Q: What does rev-vdW-DF2 give for the band of the bend of SiH bonded to three Si (2 modes per cell) at the reacting site after the step N-H* + Hf(NEtMe)4 → N-Hf(NEtMe)3* + HNEtMe on Si(100)-(2×1) with coadsorbed NH2 and H (one pair per dimer, all NH2 along one edge of the dimer row) (1.2 nm² cell) (remark: not checked against measurements; the product may have lower forms)?
A: The absolute IR intensity A per cell (E-field perpendicular to the surface) is 0.8 km/mol.

Task: estimate the HSE06 on r2SCAN geometries result for an O atom (bonded to 3 In and 1 Zn at 1.97 to 2.31 Å) in amorphous In-Ga-Zn-O (In:Ga:Zn = 4:1:1) (defect-free, quenched sample 5) (remark: such values missed their lab check; a learned potential made the glass).
Answer: electric quadrupole coupling constant C_Q of the O-17 nucleus -0.95 MHz

Task: estimate the RPBE//rev-vdW-DF2 result for Ni(CH2CHCH2)Cp adsorbed on Ni-terminated δ-Ni2Si(100) (axes b < a < c) precovered with 13.4 Si per nm² (1.05 nm² cell) (remark: the same calculation in rev-vdW-DF2 missed its lab check on clean surfaces).
Answer: formation energy relative to gaseous Ni(CH2CHCH2)Cp -0.98 eV

Q: What does r2SCAN with HSE06 band edges give for Rh_{La} in rhombohedral LaAlO3 (in the growth that favours it most, with chemical potentials relative to the elements of -0.69 eV for Rh and -8.14 eV for La) (remark: not checked against measurements)?
A: The formation energy for E_F in the middle of the band gap is 2.47 eV.